- a-InGaZnO4 (cooling rate 3 K/ps), O atom (bonded to 1 In and 3 Ga; 3.67 Å from the defect) at interstitial H (charge -1; as a hydroxyl; nearest metals Ga at 2.4 Å, Zn at 2.5 Å, Zn at 2.9 Å, Zn at 2.9 Å and Ga at 3.1 Å): HSE06 on r²SCAN geometries (remark: such values missed their lab check; a learned potential made the glass; metals trap two of the electrons, and in HSE06 such forms are almost never as stable as charge +1) NQCC C_Q for ¹⁷O -3.41 MHz
- ring-closed CH2CH2CH2CHCHCH adsorbed on the silicon-terminated (110) face of Mo3Si: rev-vdW-DF2 (remark: this method missed its lab check) ΔE_f [CH4(g)/H2(g) reference] 4.59 eV
- Gd-doped, O-deficient tetragonal ZrO2 (P42/nmc) with Gd on 12.5% of cation sites and compensating vacancies on 3.12% of O sites, clamped to the polar phase's (111) plane at +2% biaxial strain, in its own lowest orientation, one quasi-random Zr28Gd4O62 cell: r²SCAN+rVV10 (remark: this method missed its lab check; the tetragonal cell is distorted, and is tetragonal only on average) mean static k value at fixed strain 36.1, out-of-plane static dielectric constant (constant strain, fourfold axis ~55° from the surface normal) 26.0, lowest principal low-frequency permittivity at constant strain, electronic plus ionic 24.4, median principal value of the static relative permittivity tensor, constant strain 32.3, highest principal component of the static clamped-strain permittivity 51.6
- [VO2(C6H5O2)(OH)]⁻ anion in water, tetrahedral, singlet, ligand bound by 1 phenolic O, protonated at phenolic O; ligand, in any protonation state: catecholate: B3LYP-D4/C-PCM with no outer waters bond length from V to the ligand's phenolic O 1.842 Å, V–oxo bond length 1.628 Å, V–O(hydroxo) bond length 1.824 Å